| compound | space group | theory | average volume per atom [Å³/atom] |
|---|---|---|---|
| orthorhombic W₂TiMoS₈ | Pmm2 | r2SCAN+rVV10 | 18.3 |
| orthorhombic Mg₃ZnSe₃Te | Pmm2 | DFT-PBEsol | 26.7 |
| Hf3Cd2HgGa6 | C2/m | DFT (r2SCAN) | 18.0 |
| tetragonal V₇Sn | I4/mmm | DFT (r2SCAN) | 14.2 |
| BaSrPtSi | R3m | DFT (r2SCAN) | 35.1 |
| tetragonal Y₂CoNi₃Ge₄ | P-4m2 | PET-OMat-S (machine-learned potential) | 16.0 |
| tetragonal Ag₄Zn₃ | I4/mmm | PET-MAD-S 1.6 (machine-learned potential) | 15.9 |
| tetragonal Ca₂PtAu | P4/mmm | DFT-PBEsol | 21.5 |